Formula & System & Method & Remark & Log10 of the equilibrium fractional coverage by the intact molecule, ignoring reactions (250 °C) \\
\hline
amorphous HfO$_2$ bearing 6.7 fluorine atoms per square nanometer & MoO2Cl2 adsorbed, 1.19 nm² surface unit cell, gas-phase pressure of 10 Pa & transition-state theory on r2SCAN+rVV10 & not checked against measurements; includes a rearrangement of the surface; one patch of a glass that a learned potential made; the slab has a lower form & -0.5 \\